According to r²SCAN+rVV10, CHCuN7 (space group P212121) has a B0 of 27 GPa.

According to r²SCAN, PdYGe3 (space group #65) has an E_f of -0.59 eV atom⁻¹.

According to r²SCAN, AlPdY (space group #57) has a reflectivity (450 nm) of 41 %, a reflectivity (550 nm) of 55 %, a reflectivity (633 nm) of 60 % and a reflectivity (650 nm) of 60 %.

According to r²SCAN, NiCoAs2 (space group #164) has a ρλ along the worst axis of 11.3 ×10⁻¹⁶ Ω m².

At the r²SCAN+rVV10 level, Tc12NaBr25 (space group #2) shows an E_f of -0.56 eV atom⁻¹.

At the r²SCAN level, Ga5PdSc3 (space group #189) shows a bare plasma frequency ωpl of 2.59 eV, a Fermi-surface rms average of vF of 4.18 ×10⁵ m/s, a bulk resistivity × electron mean free path of 32.1 ×10⁻¹⁶ Ω m², a lowest plasma frequency ωp of 2.32 eV, a largest principal value of ωp of 3.07 eV and a product of resistivity and electron mean free path along the most favourable axis of 22.2 ×10⁻¹⁶ Ω m².

At the r²SCAN level, rubidium lanthanum tungstate (RbLaW2O8) (space group #12) shows an energy offset between the first and second valence bands of 0.04 eV.

According to r²SCAN, Sc8SbAs3Te4 (space group #166) has an interband ε2 at 3 eV of 9.2 and an interband ε2 at 5 eV of 8.8.

At the r²SCAN level, GaIn3Mg (space group #2) shows a bare plasma frequency ωpl of 6.75 eV, a Fermi-surface rms average of vF of 10.5 ×10⁵ m/s, a bulk resistivity × electron mean free path of 12.0 ×10⁻¹⁶ Ω m², a lowest plasma frequency ωp of 5.68 eV, a largest principal value of ωp of 7.36 eV and a product of resistivity and electron mean free path along the most favourable axis of 10.6 ×10⁻¹⁶ Ω m².

At the r²SCAN level, RhSi3P3 (space group #4) shows an energy offset between the first and second valence bands of 0.00 eV.

At the r²SCAN level, KCu2H3P2O8F2 (space group C2/m) shows a VB1–VB2 splitting in the spin channel of the VBM of 0.47 eV.

According to r²SCAN, GaRu2Sc2 (space group #127) has a mean interband ε″ (800–2500 nm) of 30.

According to r²SCAN, Ti2V2Mo (space group C2/m) has a NN V–Mo separation of 2.57 Å and a NN Ti–Mo separation of 2.71 Å.

According to r²SCAN, Ca2MnRh2 (space group C2/c) has a ρλ along the worst axis of 66.2 ×10⁻¹⁶ Ω m².

According to r²SCAN, AlPbAg2F8 (space group #2) has a spontaneous magnetization of 0.068 T.

According to r²SCAN, monoclinic lanthanum orthovanadate has a per-atom electron population of the occupied La(5d) states of 1.0, an occupied La 5d band centre relative to the VBM of -2.51 eV, a per-atom electron population of the occupied La(4f) states of 0.2, an occupied La 4f band centre relative to the VBM of -1.54 eV, a per-atom electron population of the occupied V(3d) states of 2.9 and an occupied V 3d band centre relative to the VBM of -2.91 eV.

At the r²SCAN level, In3PtY4 (space group #123) shows an Y 4d partial density of states at the Fermi level per eV per Y atom of 0.65, a Pt 5d partial density of states at the Fermi level per eV per Pt atom of 0.24, an In 5s partial density of states at the Fermi level per eV per In atom of 0.038 and an In 5p partial density of states at the Fermi level per eV per In atom of 0.29.

According to r²SCAN, RbNaMoO4 (space group P21/m) has an energy above the ground-state hull of 57 meV atom⁻¹, an atomization energy per atom of 4.89 eV atom⁻¹ and a ρ_calc of 3.35 g/cm3.

According to r²SCAN shifted to the HSE06 gap, Tb2PrK3O6 (space group #12) has a RI (λ = 589 nm, ⊥ ab plane) of 1.79, a refractive index na at 589 nm of 1.88 and a refractive index at 589 nm for light polarized along b of 1.88.

At the r²SCAN + SOC level, Sr3As4S9 (space group #33) shows a spin splitting of the valence band of 0.00 meV and a conduction-electron spin splitting of 0.00 meV.

According to r²SCAN, Al2RuZr6 (space group #189) has a ρλ along the worst axis of 24.3 ×10⁻¹⁶ Ω m².

According to HSE, OsCdAc2O8 (space group #2) has a calculated direct gap Eg^dir of 1.85 eV, a calculated energy gap including spin-orbit interaction of 1.77 eV and a calculated direct band gap with SOC of 1.77 eV.

At the r²SCAN shifted to the HSE06 gap level, K2ZnHfO4 (space group I-4) shows a n(0) of 1.72, an optical dielectric constant of 2.97, a real refractive index (589 nm) of 1.75, a Δn (long-wavelength limit) of 0.026, a refractive-index anisotropy at 589 nm of 0.027 and an Abbe's number of 44.

According to r²SCAN, Sn6Ta6Y (space group #191) has a bare plasma frequency ωpl of 2.41 eV, a Fermi-surface rms average of vF of 5.25 ×10⁵ m/s, a bulk resistivity × electron mean free path of 46.9 ×10⁻¹⁶ Ω m², a lowest plasma frequency ωp of 1.70 eV, a largest principal value of ωp of 2.69 eV and a product of resistivity and electron mean free path along the most favourable axis of 38.4 ×10⁻¹⁶ Ω m².

At the r²SCAN level, AgYCaSe3 (space group #63) shows an E_f of -1.67 eV atom⁻¹.

At the HSE level, Na2Cm2Ti3O10 (space group #139) shows a calculated direct gap Eg^dir of 3.53 eV and a calculated energy gap including spin-orbit interaction of 3.31 eV.

At the r²SCAN level, RhCo4S8 (space group #12) shows a real permittivity ε′ at 633 nm of 6.9 and an absorptive part ε2 of the complex permittivity for 633 nm light of 17.

According to r²SCAN+rVV10, cadmium chloride hydroxide (Cd(OH)Cl) (space group #186) has an absolute value of the nuclear quadrupole coupling constant of chlorine of 4.17 MHz and a highest NQR transition frequency for Cl of 2.09 MHz.

At the r²SCAN level, LiLa3B2O8 (space group P-3m1) shows a calculated direct gap Eg^dir of 4.79 eV.

At the r²SCAN + SOC level, CoTaO4 (space group C2/m) shows a spin splitting of the valence band of 0.00 meV, a valence-band spin-splitting strength αv of 0.00 eV Å, a conduction-electron spin splitting of 0.00 meV and a conduction-band spin-splitting constant α of 0.00 eV Å.

According to r²SCAN, Ir2ScSi2 (space group #139) has a B0 of 201 GPa.

At the r²SCAN level, Zr4O5N2 (space group #1) shows a stiffness coefficient c45 of -28.0 GPa, a stiffness coefficient c46 of 1.3 GPa and a stiffness coefficient c56 of -4.2 GPa.